Calculated properties

compound	case	theory	remark	infrared intensity (per cell, field normal to the surface) [km/mol]
bare silicon (001) surface with a 2×1 reconstruction	band of the Si-Si stretch of SiH2 bonded to two Si (mixed with the motion of the slab's own bonds; the higher in wavenumber of 2 such; one mode per cell) at the reacting site after the step SiH2(g) → SiH2* (at the two atoms of one dimer (bare Si and bare Si)), slab model with a cell area of 2.4 nm²	rev-vdW-DF2	not checked against measurements; the product may have lower forms	0.1